We ran GGA-PBEsol on Bi2WO6 in Pca21 and found that its maximum thickness-shear electromechanical coupling coefficient k² is 33.6 %, its maximum e$_{31}$,f is 2.18 C m⁻² and its highest thin-film figure of merit for energy harvesting (e31,f²/ε) is 12.5 GPa.

We ran r²SCAN+rVV10 on tetragonal GaMgAgSe$_3$ in I-42d, no. 122 and found that its maximum thickness-shear electromechanical coupling coefficient k² is 2.3 %, its maximum e$_{31}$,f is 0.22 C m⁻², its highest thin-film figure of merit for energy harvesting (e31,f²/ε) is 0.6 GPa and its clamped piezoelectric film sensing FoM is 2.8 GV/m.

When kesterite Ag2ZnGeS4 in I-4 is calculated with r²SCAN, the maximum thickness-shear electromechanical coupling coefficient k² is 6.8 %, the maximum e$_{31}$,f is 0.41 C m⁻² and the highest thin-film figure of merit for energy harvesting (e31,f²/ε) is 2.0 GPa.

When monoclinic BiTeO$_4$ in Cc, no. 9 is calculated with GGA-PBEsol, the maximum thickness-shear electromechanical coupling coefficient k² is 18.5 %, the maximum e$_{31}$,f is 3.09 C m⁻² and the highest thin-film figure of merit for energy harvesting (e31,f²/ε) is 25.5 GPa.